Calculated properties

Cu4CdZnSn2S8 in P-42m | r²SCAN | a-axis lattice thermal conductivity at 300 K (r2SCAN, phonon BTE): 7.42 W/(m·K) | r2SCAN lattice thermal conductivity κL in the b direction at 300 K from the phonon Boltzmann equation: 7.42 W/(m·K) | κL along c at 300 K (r2SCAN-BTE): 5.97 W/(m·K) | phonon mean free path at 50% cumulative lattice thermal conductivity at 300 K (BTE, r2SCAN): 177.0 nm | r2SCAN-BTE orientationally averaged lattice thermal conductivity at 300 K in the isotopically pure limit: 7.04 W/(m·K) | Γ_4ph/Γ_total of heat-carrying phonons at 300 K (r2SCAN, BTE): 18.9 %
wurtzite silicon carbide | r²SCAN | a-axis lattice thermal conductivity at 300 K (r2SCAN, phonon BTE): 501.83 W/(m·K) | r2SCAN lattice thermal conductivity κL in the b direction at 300 K from the phonon Boltzmann equation: 501.83 W/(m·K) | κL along c at 300 K (r2SCAN-BTE): 428.99 W/(m·K) | phonon mean free path at 50% cumulative lattice thermal conductivity at 300 K (BTE, r2SCAN): 955.6 nm | r2SCAN-BTE orientationally averaged lattice thermal conductivity at 300 K in the isotopically pure limit: 538.01 W/(m·K) | Γ_4ph/Γ_total of heat-carrying phonons at 300 K (r2SCAN, BTE): 1.0 %; vs expt.: SiC (6H, P63mc): thermal conductivity = 4.9 W/(cm K) (single crystal, in the basal plane, 300 K, n-type, N impurity 1e17 per cm3, longitudinal heat flow), thermal conductivity = 273 W/(m K) (single crystal, along c, 300 K, semi-insulating)
Li2MgCrRe2B6P12 in Cmc21, no. 36 | r²SCAN | a-axis lattice thermal conductivity at 300 K (r2SCAN, phonon BTE): 10.39 W/(m·K) | r2SCAN lattice thermal conductivity κL in the b direction at 300 K from the phonon Boltzmann equation: 9.99 W/(m·K) | κL along c at 300 K (r2SCAN-BTE): 1.76 W/(m·K) | phonon mean free path at 50% cumulative lattice thermal conductivity at 300 K (BTE, r2SCAN): 39.7 nm | r2SCAN-BTE orientationally averaged lattice thermal conductivity at 300 K in the isotopically pure limit: 7.67 W/(m·K) | Γ_4ph/Γ_total of heat-carrying phonons at 300 K (r2SCAN, BTE): 7.6 %
AlSiP in P3m1, no. 156 | r2SCAN+rVV10 | a-axis lattice thermal conductivity at 300 K (r2SCAN, phonon BTE): 92.27 W/(m·K) | r2SCAN lattice thermal conductivity κL in the b direction at 300 K from the phonon Boltzmann equation: 92.27 W/(m·K) | κL along c at 300 K (r2SCAN-BTE): 75.72 W/(m·K) | phonon mean free path at 50% cumulative lattice thermal conductivity at 300 K (BTE, r2SCAN): 271.2 nm | r2SCAN-BTE orientationally averaged lattice thermal conductivity at 300 K in the isotopically pure limit: 87.97 W/(m·K) | Γ_4ph/Γ_total of heat-carrying phonons at 300 K (r2SCAN, BTE): 7.7 %